Computed values

Crystal; System; Functional; Remark; ⟨d(Si-N)⟩ to the surface before the kick [angstrom]; Group-internal mean Si–Cl bond length, pre-kick [angstrom]; Total Bader charge of the group before recoil [e]; net Bader charge of the kicked silicon atom prior to recoil [e]; Average QTAIM charge of the N atoms directly bonded to it before the impulse [e]
NH2/NH-terminated a-Si3N4, reconstructed, then dosed with HCl at 6.9 nm⁻²; recoil ejection of SiCl2 from the surface, surface-normal impulse toward the vacuum on all of SiCl2, linked to the slab by 2 Si–N bonds, its Si located 4.09 Å below the uppermost atom, 1.16 nm² cell at 0 K; r²SCAN; a learned potential made the glass; 1.71; 2.05; 1.47; 2.98; -2.01